Computed values

[r2SCAN] Ba2CuAl7 (space group P-4m2): real part of the dielectric constant at a wavelength of 633 nm = 0.68, imaginary dielectric function ε2(633 nm) = 29
[r2SCAN] Cu3Rh3Se8 (space group R-3m): real part of the dielectric constant at a wavelength of 633 nm = 6.4, imaginary dielectric function ε2(633 nm) = 13
[r2SCAN+rVV10] bismuth tin telluride (Bi₂Sn₃Te₆) (space group R3m): real part of the dielectric constant at a wavelength of 633 nm = 7.1, imaginary dielectric function ε2(633 nm) = 33
[r2SCAN] Ba₃Pd₂Ga₉ intermetallic (space group Immm): real part of the dielectric constant at a wavelength of 633 nm = -2.8, imaginary dielectric function ε2(633 nm) = 24
[r2SCAN] Mg₄In₂Ga₅ intermetallic (space group P2/m): real part of the dielectric constant at a wavelength of 633 nm = -35, imaginary dielectric function ε2(633 nm) = 17
[r2SCAN] Pd2Cu2Ag2Au (space group C2/m): real part of the dielectric constant at a wavelength of 633 nm = -8.9, imaginary dielectric function ε2(633 nm) = 15
[r2SCAN] Ag₈Zn₃Ga₂ intermetallic (space group C2/m): real part of the dielectric constant at a wavelength of 633 nm = -15, imaginary dielectric function ε2(633 nm) = 20
[r2SCAN+rVV10] Y₈Ge₃Te₅ (space group R3̄m): real part of the dielectric constant at a wavelength of 633 nm = 6.5, imaginary dielectric function ε2(633 nm) = 11
[r2SCAN] CuAu₁₂Al₆ intermetallic (space group R3̄): real part of the dielectric constant at a wavelength of 633 nm = -16, imaginary dielectric function ε2(633 nm) = 21
[r2SCAN+rVV10] lanthanum scandium oxide (La₃ScO) (space group Pm3̄m): real part of the dielectric constant at a wavelength of 633 nm = -15, imaginary dielectric function ε2(633 nm) = 21
[r2SCAN] Ca₂GeSi (space group P2₁/m): real part of the dielectric constant at a wavelength of 633 nm = 13, imaginary dielectric function ε2(633 nm) = 6.3
[r2SCAN] palladium gallium phosphide (Pd₈Ga₂P) (space group C2/m): real part of the dielectric constant at a wavelength of 633 nm = -4.1, imaginary dielectric function ε2(633 nm) = 20
[r2SCAN] SrPt4Si4 (space group I422): real part of the dielectric constant at a wavelength of 633 nm = 12, imaginary dielectric function ε2(633 nm) = 9.5
[r2SCAN] CaMgAu₂ intermetallic (space group R3̄m): real part of the dielectric constant at a wavelength of 633 nm = -9.1, imaginary dielectric function ε2(633 nm) = 12
[r2SCAN] CaRuO3 (space group R-3c): real part of the dielectric constant at a wavelength of 633 nm = 5.8, imaginary dielectric function ε2(633 nm) = 1.6
[r2SCAN] Zr₂NbPt intermetallic (space group P4/mmm): real part of the dielectric constant at a wavelength of 633 nm = -7.7, imaginary dielectric function ε2(633 nm) = 25
[r2SCAN] cubic cobalt diselenide (space group Pa3̄): real part of the dielectric constant at a wavelength of 633 nm = 12, imaginary dielectric function ε2(633 nm) = 13
[r2SCAN] lanthanum silver silicide (LaAgSi₂) (space group P2₁/m): real part of the dielectric constant at a wavelength of 633 nm = 4.4, imaginary dielectric function ε2(633 nm) = 23
[r2SCAN] SrMg2Ga4 (space group Immm): real part of the dielectric constant at a wavelength of 633 nm = 4.5, imaginary dielectric function ε2(633 nm) = 19
[r2SCAN] CaLaNi intermetallic (space group Cmcm): real part of the dielectric constant at a wavelength of 633 nm = -7.1, imaginary dielectric function ε2(633 nm) = 14
[r2SCAN] YPt₂Al₂ intermetallic (space group P4/nmm): real part of the dielectric constant at a wavelength of 633 nm = -8.8, imaginary dielectric function ε2(633 nm) = 14
[r2SCAN] iron nickel nitride (Fe₃NiN) (space group Pm3̄m): real part of the dielectric constant at a wavelength of 633 nm = 3.1, imaginary dielectric function ε2(633 nm) = 16
[r2SCAN+rVV10] BaSrBi (space group F-43m): real part of the dielectric constant at a wavelength of 633 nm = 7.5, imaginary dielectric function ε2(633 nm) = 2.5
[r2SCAN] hafnium nickel germanide (HfNiGe) (space group Pnma): real part of the dielectric constant at a wavelength of 633 nm = 4.4, imaginary dielectric function ε2(633 nm) = 22
[r2SCAN+rVV10] PdSiTe4 (space group Cmc21): real part of the dielectric constant at a wavelength of 633 nm = 4.1, imaginary dielectric function ε2(633 nm) = 28
[r2SCAN] LaNiGa2 (space group Cmmm): real part of the dielectric constant at a wavelength of 633 nm = -1.1, imaginary dielectric function ε2(633 nm) = 15
[r2SCAN] CrMnZn (space group Imm2): real part of the dielectric constant at a wavelength of 633 nm = 12, imaginary dielectric function ε2(633 nm) = 19
[r2SCAN] LaY₄Mg intermetallic (space group P4/mmm): real part of the dielectric constant at a wavelength of 633 nm = -1.4, imaginary dielectric function ε2(633 nm) = 18
[r2SCAN] WMnIr2 (space group P4/mmm): real part of the dielectric constant at a wavelength of 633 nm = 15, imaginary dielectric function ε2(633 nm) = 40
[r2SCAN+rVV10] yttrium bismuth telluride (Y₆BiTe₅) (space group C2/m): real part of the dielectric constant at a wavelength of 633 nm = 0.93, imaginary dielectric function ε2(633 nm) = 2.8
[r2SCAN] β-gold monoselenide: real part of the dielectric constant at a wavelength of 633 nm = 12, imaginary dielectric function ε2(633 nm) = 6.8
[r2SCAN] Pd₂Zn intermetallic (space group Pnma): real part of the dielectric constant at a wavelength of 633 nm = -9.8, imaginary dielectric function ε2(633 nm) = 21